{"formula": "TlAlPAs", "sg": "Pmm2, #25", "xc": "PBEsol", "lowest optical phonon at the zone centre (negative if imaginary) [cm⁻¹]": 58.18}